{"compound": "Ti4ON3", "space_group": "Pm-3m", "method": "r2SCAN", "300 K resistivity of 8-nm-wide square nanowires from r2SCAN, corrected for spin-orbit interaction where applicable [μΩ·cm]": 32.2, "electron mean free time in the Drude model at room temperature [fs]": 3.1, "r2SCAN Ziman electron-phonon resistivity at 77 K, SOC-corrected where applicable [μΩ·cm]": 3.14, "r2SCAN plasma frequency [eV]": 7.65, "relative increase in electron-phonon resistivity with temperature at room temperature in r²SCAN (spin-orbit correction included, if any) [% per K]": 0.395, "resistivity along the most resistive direction divided by that along the least resistive (r²SCAN, any spin-orbit correction included)": 1.00}
{"compound": "Ti7B10N2", "space_group": "P-6m2", "method": "r2SCAN", "300 K resistivity of 8-nm-wide square nanowires from r2SCAN, corrected for spin-orbit interaction where applicable [μΩ·cm]": 47.3, "electron transport relaxation time τtr at room temperature (Drude model, r2SCAN, incl. any SOC correction) [fs]": 22.2, "r2SCAN Ziman electron-phonon resistivity at 77 K, SOC-corrected where applicable [μΩ·cm]": 1.16, "unscreened free-carrier plasma energy (r2SCAN meta-GGA, any SOC correction included) [eV]": 2.92, "phonon-limited TCR at room temperature [% per K]": 0.487, "resistivity along the most resistive direction divided by that along the least resistive (r²SCAN, any spin-orbit correction included)": 1.50}
{"compound": "Ni3BeZn2", "space_group": "P4/mmm", "system": "spin-orbit: if heavy", "method": "r2SCAN", "300 K resistivity of 8-nm-wide square nanowires from r2SCAN, corrected for spin-orbit interaction where applicable [μΩ·cm]": 12.9}
{"compound": "Nb3Mo", "space_group": "Fm-3m", "system": "spin-orbit: if heavy", "method": "r2SCAN", "300 K resistivity of 8-nm-wide square nanowires from r2SCAN, corrected for spin-orbit interaction where applicable [μΩ·cm]": 18.6}
{"compound": "Sc8C3S5", "space_group": "R-3m", "system": "spin-orbit: if heavy", "method": "r2SCAN", "300 K resistivity of 8-nm-wide square nanowires from r2SCAN, corrected for spin-orbit interaction where applicable [μΩ·cm]": 54.0}
{"compound": "Na2YO2", "space_group": "P-3m1", "system": "spin-orbit: if heavy", "method": "r2SCAN", "300 K resistivity of 8-nm-wide square nanowires from r2SCAN, corrected for spin-orbit interaction where applicable [μΩ·cm]": 23.3}
{"compound": "Ti2O", "space_group": "Pbcn", "system": "spin-orbit: if heavy", "method": "r2SCAN", "300 K resistivity of 8-nm-wide square nanowires from r2SCAN, corrected for spin-orbit interaction where applicable [μΩ·cm]": 48.7}
{"compound": "SrYZr2N4", "space_group": "R-3m", "system": "spin-orbit: if heavy", "method": "r2SCAN", "300 K resistivity of 8-nm-wide square nanowires from r2SCAN, corrected for spin-orbit interaction where applicable [μΩ·cm]": 43.3}
{"compound": "Al2B3", "space_group": "R-3m", "system": "spin-orbit: if heavy", "method": "r2SCAN", "300 K resistivity of 8-nm-wide square nanowires from r2SCAN, corrected for spin-orbit interaction where applicable [μΩ·cm]": 15.1}
{"compound": "Y2BeSi3", "space_group": "P6/mmm", "system": "spin-orbit: if heavy", "method": "r2SCAN", "300 K resistivity of 8-nm-wide square nanowires from r2SCAN, corrected for spin-orbit interaction where applicable [μΩ·cm]": 42.5}
{"compound": "Ca2ScO3", "space_group": "Immm", "method": "r2SCAN", "300 K resistivity of 8-nm-wide square nanowires from r2SCAN, corrected for spin-orbit interaction where applicable [μΩ·cm]": 38.5, "electron transport relaxation time τtr at room temperature (Drude model, r2SCAN, incl. any SOC correction) [fs]": 11.5, "r2SCAN Ziman electron-phonon resistivity at 77 K, SOC-corrected where applicable [μΩ·cm]": 1.28, "unscreened free-carrier plasma energy (r2SCAN meta-GGA, any SOC correction included) [eV]": 4.23, "relative increase in electron-phonon resistivity with temperature at room temperature in r²SCAN (spin-orbit correction included, if any) [% per K]": 0.442, "ratio of the resistivity along the least conductive direction to that along the most conductive": 1.17}
{"compound": "Sc3S4", "space_group": "C2/m", "system": "spin-orbit: if heavy", "method": "r2SCAN", "300 K resistivity of 8-nm-wide square nanowires from r2SCAN, corrected for spin-orbit interaction where applicable [μΩ·cm]": 47.8}
{"compound": "SrLa2Si2S2", "space_group": "R-3m", "system": "spin-orbit: if heavy", "method": "r2SCAN", "300 K resistivity of 8-nm-wide square nanowires from r2SCAN, corrected for spin-orbit interaction where applicable [μΩ·cm]": 37.7}
{"compound": "K2Sc2Se3", "space_group": "R-3m", "system": "spin-orbit: if heavy", "method": "r2SCAN", "300 K resistivity of 8-nm-wide square nanowires from r2SCAN, corrected for spin-orbit interaction where applicable [μΩ·cm]": 43.3}
{"compound": "ScZrPd6", "space_group": "P4/mmm", "system": "spin-orbit: if heavy", "method": "r2SCAN", "300 K resistivity of 8-nm-wide square nanowires from r2SCAN, corrected for spin-orbit interaction where applicable [μΩ·cm]": 12.7}
{"compound": "Sc2TcCu", "space_group": "Pmma", "method": "r2SCAN", "300 K resistivity of 8-nm-wide square nanowires from r2SCAN, corrected for spin-orbit interaction where applicable [μΩ·cm]": 38.5, "electron mean free time in the Drude model at room temperature [fs]": 9.1, "r2SCAN Ziman electron-phonon resistivity at 77 K, SOC-corrected where applicable [μΩ·cm]": 5.90, "r2SCAN plasma frequency [eV]": 3.86, "relative increase in electron-phonon resistivity with temperature at room temperature in r²SCAN (spin-orbit correction included, if any) [% per K]": 0.360, "resistivity along the most resistive direction divided by that along the least resistive (r²SCAN, any spin-orbit correction included)": 1.90}
{"compound": "LiPdBe4", "space_group": "F-43m", "system": "spin-orbit: if heavy", "method": "r2SCAN", "300 K resistivity of 8-nm-wide square nanowires from r2SCAN, corrected for spin-orbit interaction where applicable [μΩ·cm]": 25.1}
{"compound": "Sc2MgZrB4N2", "space_group": "R-3m", "system": "spin-orbit: if heavy", "method": "r2SCAN", "300 K resistivity of 8-nm-wide square nanowires from r2SCAN, corrected for spin-orbit interaction where applicable [μΩ·cm]": 27.0}
{"compound": "C49 TiSi2", "space_group": "Cmcm", "system": "spin-orbit: if heavy", "method": "r2SCAN", "300 K resistivity of 8-nm-wide square nanowires from r2SCAN, corrected for spin-orbit interaction where applicable [μΩ·cm]": 31.9}
{"compound": "SrNiAl4Si2", "space_group": "R-3m", "system": "spin-orbit: if heavy", "method": "r2SCAN", "300 K resistivity of 8-nm-wide square nanowires from r2SCAN, corrected for spin-orbit interaction where applicable [μΩ·cm]": 37.2}
{"compound": "Sc4N3", "space_group": "R-3m", "method": "r2SCAN", "300 K resistivity of 8-nm-wide square nanowires from r2SCAN, corrected for spin-orbit interaction where applicable [μΩ·cm]": 34.8, "electron transport relaxation time τtr at room temperature (Drude model, r2SCAN, incl. any SOC correction) [fs]": 25.7, "ρph(77 K) from Ziman's resistivity formula [μΩ·cm]": 0.90, "unscreened free-carrier plasma energy (r2SCAN meta-GGA, any SOC correction included) [eV]": 2.87, "relative increase in electron-phonon resistivity with temperature at room temperature in r²SCAN (spin-orbit correction included, if any) [% per K]": 0.491, "resistivity along the most resistive direction divided by that along the least resistive (r²SCAN, any spin-orbit correction included)": 6.18}
{"compound": "ScCoGa2Al11", "space_group": "P4mm", "system": "spin-orbit: if heavy", "method": "r2SCAN", "300 K resistivity of 8-nm-wide square nanowires from r2SCAN, corrected for spin-orbit interaction where applicable [μΩ·cm]": 15.1}
{"compound": "beta-MoGe2", "space_group": "I4/mmm", "system": "spin-orbit: if heavy", "method": "r2SCAN", "300 K resistivity of 8-nm-wide square nanowires from r2SCAN, corrected for spin-orbit interaction where applicable [μΩ·cm]": 38.7}
{"compound": "ScBeSi", "space_group": "P-6m2", "system": "spin-orbit: if heavy", "method": "r2SCAN", "300 K resistivity of 8-nm-wide square nanowires from r2SCAN, corrected for spin-orbit interaction where applicable [μΩ·cm]": 24.2}